With r2SCAN-D4//ωB97X-D3(BJ), we obtain for the gas-phase dissociative ionization e⁻ + CH2=C=CH2 → CH2C≡CH⁺ + H + 2 e⁻ (parent molecule: allene) a thermochemical reaction threshold ΔE(0 K) of 12.52 eV.